Simulation summary

Compound, System, Theory, Remark, Result
bond scission in SiHCH₃* yielding SiCH₃* + H* on Si-terminated HfSi(210) (axes chosen so that b < c < a), -, RPBE//rev-vdW-DF2, the top lies below the separated reactants or products, activation barrier from the adsorbed reactant 0.63 eV
reaction Ti(CH3CH(CH3)O)4* → Ti(CH3CH(CH3)O)3(CH3C(CH3)O)* + H* on Si-terminated C54-TiSi2(111) precovered with 4.4 I per nm², 1.82 nm² surface supercell, r²SCAN+rVV10//rev-vdW-DF2, the same calculation in rev-vdW-DF2 missed its lab check on clean surfaces' barriers, activation barrier from the adsorbed reactant 1.51 eV; energy of the transition state relative to the gas-phase reactant 0.68 eV
CHCCCHO(ads) → CHCCCO(ads) + H(ads) on the Ir(100) surface, -, r²SCAN+rVV10//rev-vdW-DF2, the same calculation in rev-vdW-DF2 missed its lab check, activation barrier from the adsorbed reactant 0.79 eV
surface reaction BHN(C(CH₃)(NCH₃))(CH₃)(ads) → Me-amd(ads) + BH(ads) on Co(0001), "Me-amd: N,N'-dimethylacetamidinate", RPBE//rev-vdW-DF2, -, activation barrier from the adsorbed reactant 0.64 eV
the reaction Co(iPr-amd)2* → Co(iPr-amd)* + iPr-amd* on Co/Si-terminated CoSi2(110), "iPr-amd: N,N'-diisopropylacetamidinate", RPBE//rev-vdW-DF2, "the surface itself rearranges; may be bound too weakly, as this method favours another spin; DFT didn't follow the whole path; further bonds break past the saddle; the reactant is unbound in this method, so this means little", activation barrier from the adsorbed reactant 0.47 eV
the reaction Si3H8* → SiH3SiHSiH3* + H* on Co/Si-terminated CoSi(100) precovered with 1.3 iPr-amd per nm², "1.56 nm² cell, iPr-amd: N,N'-diisopropylacetamidinate", optB88-vdW//rev-vdW-DF2, the same calculation in rev-vdW-DF2 missed its lab check on clean surfaces' barriers; an adsorbate has partly split; an adsorbed state may be short-lived; it may split as it lands, activation barrier from the adsorbed reactant 0.26 eV
reaction Rh(CH2CHCHCH)(Cp)* → Rh(Cp)* + CH2CHCHCH* on Rh(100), -, r²SCAN+rVV10//rev-vdW-DF2, "the same calculation in rev-vdW-DF2 missed its lab check; an adsorbate's ring lies on the surface, and has nearly left its metal; the barrier may be too low, as DFT didn't follow the whole path", activation barrier from the adsorbed reactant 0.96 eV
reaction MoO₂(acac)2* → MoO(acac)2* + O* on Mo(110) precovered with 4.6 H per nm², "1.75 nm² cell, acac: acetylacetonate", RPBE//rev-vdW-DF2, an adsorbed state may be short-lived, activation barrier from the adsorbed reactant 0.27 eV
the reaction Al(Me-amd)Cl2* → AlCl2* + Me-amd* on Al-terminated NiAl(100), "Me-amd: N,N'-dimethylacetamidinate", r²SCAN+rVV10//rev-vdW-DF2, the same calculation in rev-vdW-DF2 missed its lab check, activation barrier from the adsorbed reactant 0.82 eV; energy of the transition state relative to the gas-phase reactant -2.91 eV
reaction Ni(tmeda)Cl2* → Ni(CH3N(CH2)CH2CH2N(CH3)CH3)Cl2* + H* on Ni/Si-terminated NiSi(111) precovered with 2.6 H per nm², "1.54 nm² cell, tmeda: tetramethylethylenediamine", rev-vdW-DF2, "this method missed its lab check on clean surfaces' barriers; an adsorbed state may be short-lived; only an estimate, as no saddle converged", activation barrier from the adsorbed reactant 2.27 eV
reaction Zr(CH3O)(MeCp)* → Zr(CH3O)* + (MeCp)* on Al-terminated D023-ZrAl3(110), -, r²SCAN+rVV10//rev-vdW-DF2, the same calculation in rev-vdW-DF2 missed its lab check; DFT didn't follow the whole path; the saddle is mainly another motion than the bond's breaking, activation barrier from the adsorbed reactant 2.12 eV
elementary step MoO₂Cl₂* → MoOCl₂* + O* on the Si termination of tetragonal MoSi₂(112) at 4.8 nm⁻² Cl precoverage, 1.24 nm² surface supercell, RPBE//rev-vdW-DF2, "the surface itself rearranges; the layer rearranges into a higher form than its reference, and a lower one may exist; the saddle has no imaginary mode on a rigid slab; the reactant is unbound in this method, so this means little", activation barrier from the adsorbed reactant 0.35 eV
reaction Sc(MeCp)3* → Sc(MeCp)2* + (MeCp)* on Al/Sc-terminated Al3Sc(111) precovered with 2.5 CH3CH(CH2)CH3 per nm², 2.03 nm² surface supercell, r²SCAN+rVV10//rev-vdW-DF2, "the same calculation in rev-vdW-DF2 missed its lab check on clean surfaces' barriers; the barrier may be too high, as the path starts above the reactants' lowest state; only an estimate, as no saddle converged", activation barrier from the adsorbed reactant 1.40 eV
the reaction Hf(NH3)Br2* → Hf(HBr)(NH2)Br* on Hf/N-terminated HfN(100), -, r²SCAN+rVV10//rev-vdW-DF2, "the same calculation in rev-vdW-DF2 missed its lab check; only an estimate, as no saddle converged", activation barrier from the adsorbed reactant 1.72 eV
reaction Ru(chd)(CO)3* → Ru(cyclo[CH2CHCHCHCHCH])(CO)3* + H* on Al-terminated RuAl(100) precovered with 16.1 H per nm², "1.61 nm² cell, chd: 1,3-cyclohexadiene", optB88-vdW//rev-vdW-DF2, the same calculation in rev-vdW-DF2 missed its lab check on clean surfaces' barriers, activation barrier from the adsorbed reactant 1.24 eV
TiF₄* → TiF₃* + F* on Si/Ti-terminated Ti₅Si₃(0001), -, optB88-vdW//rev-vdW-DF2, the same calculation in rev-vdW-DF2 missed its lab check; the program warned about an electronic state; the saddle has no imaginary mode on a rigid slab, activation barrier from the adsorbed reactant 0.01 eV
the reaction CHCHCHCHCHO* → CHCHCHCHCO* + H* on Pt(111), -, rev-vdW-DF2, this method missed its lab check, activation barrier from the adsorbed reactant 0.44 eV
reaction Al(iPr-amd)(C2H5)* → Al(C2H5)* + iPr-amd* on Al/Cu-terminated η2-CuAl(001) (axes b < c < a), "iPr-amd: N,N'-diisopropylacetamidinate", rev-vdW-DF2, this method missed its lab check; a much lower path may exist, activation barrier from the adsorbed reactant 1.24 eV
reaction Ru(cymene)(chd)* → Ru(cyclo[CH2CHCHCHCHCH])(cymene)* + H* on Ru(10-15), "chd: 1,3-cyclohexadiene, cymene: p-cymene", optB88-vdW//rev-vdW-DF2, "the same calculation in rev-vdW-DF2 missed its lab check; an adsorbate's ring lies on the surface, and has nearly left its metal", activation barrier from the adsorbed reactant 0.15 eV
MoCl₄* dissociation to MoCl₃* + Cl* on the (110) face of Si-terminated Mo₃Si carrying 7.4 CH₃ per nm², 1.35 nm² surface supercell, r²SCAN+rVV10//rev-vdW-DF2, "the same calculation in rev-vdW-DF2 missed its lab check on clean surfaces' barriers; the layer has a lower arrangement that the search missed; the layer rearranges into a higher form than its reference, and a lower one may exist", activation barrier from the adsorbed reactant 1.26 eV; energy of the transition state relative to the gas-phase reactant 0.84 eV
reaction AlH3(N(CH3)3)* → AlH3* + N(CH3)3* on Al-terminated Al3Ti(110) precovered with 7.1 CH3 per nm², 1.4 nm² surface supercell, r²SCAN+rVV10//rev-vdW-DF2, the same calculation in rev-vdW-DF2 missed its lab check on clean surfaces' barriers; an adsorbed state may be short-lived; the layer has a lower arrangement that the search missed; the search may have missed a lower arrangement of the layer; the layer is metastable, activation barrier from the adsorbed reactant 0.35 eV
BH₂N(C(CH₃)(NCH₃))(CH₃)* → BHN(C(CH₃)(NCH₃))(CH₃)* + H* on the Ni(111) surface, -, r²SCAN+rVV10//rev-vdW-DF2, "the same calculation in rev-vdW-DF2 missed its lab check; a lower, chelated state may have been missed", activation barrier from the adsorbed reactant 0.37 eV
reaction TiCpCl3* → Ti(cyclo[CCHCHCHCH])Cl3* + H* on Al-terminated γ-TiAl(110) precovered with 6.6 H per nm², 1.37 nm² surface supercell, rev-vdW-DF2, "this method missed its lab check on clean surfaces' barriers; the layer rearranges into a lower form than its reference; the layer has a lower arrangement that the search missed; counts from the reactant's rearranged layer; the top may be too high, as its layer is in a higher form than the reactant's", activation barrier from the adsorbed reactant 1.29 eV
"SiF₃I(ads) → SiF₃(ads) + I(ads) on clean Si-terminated ZrSi₂(021), axes c < a < b", -, rev-vdW-DF2, this method missed its lab check; the saddle is mainly another motion than the bond's breaking, activation barrier from the adsorbed reactant 0.11 eV; energy of the transition state relative to the gas-phase reactant -0.30 eV